First-principles data

| Formula | Symmetry | System | Theory | Energy of substitution [eV] |
|---|---|---|---|---|
| NpNa5O6 | No. 12 | K_{Na} (site 3 of 3), 1-in-15 replacement | MACE-MPA-0 (machine-learned potential) | 0.67 |